Computed values

[DFT-r2SCAN] calcium vanadium nitride (Ca3VN3) (Cmcm): phononic thermal conductivity κ_ph parallel to the crystallographic a axis at 300 K from the BTE at the r2SCAN level = 6.65 W/m-K, b-axis lattice thermal conductivity at 300 K from the Boltzmann transport equation with r2SCAN = 8.32 W/m-K, κ_L along c at 300 K (r2SCAN-BTE) = 9.83 W/m-K, phonon MFP at 50% of cumulative κ_L at 300 K from the Boltzmann transport equation with r2SCAN = 35.5 nm, average lattice thermal conductivity κ_L at 300 K without isotope scattering (Boltzmann transport equation, r2SCAN) = 8.35 W/m-K, four-phonon contribution to the total scattering rate of heat-carrying phonons at 300 K (BTE, r2SCAN) = 10.3 %
[DFT-r2SCAN] ordered Zr0.8Ti0.2N(310) surface (I4/m): E_surf = 1.53 J/m2
[the Boltzmann equation for a metal (on r2SCAN's electron-phonon coupling, with PBEsol's spin-orbit correction)] Hf2ZrC2 (R-3m): r2SCAN electron mean free path at 300 K, including any spin-orbit correction = 7.3 nm, ρ_ph(300 K) = 27.62 μΩ·cm, line resistivity at 8 nm linewidth and 300 K (square cross-section, r2SCAN with any spin-orbit coupling correction) = 41.7 μΩ·cm, τ_Drude (300 K, r2SCAN, SOC-corrected where applicable) = 14.1 fs, resistivity anisotropy ρ_max/ρ_min (r2SCAN, with any spin-orbit correction) = 1.47, electrical resistivity due to phonon scattering at 300 K in the direction of highest conductivity (r²SCAN plus any spin-orbit coupling correction) = 24.69 μΩ·cm
[DFT-r2SCAN] magnesium zinc selenide (MgZn2Se3) (Cc): enthalpy of formation = -1.05 eV atom⁻¹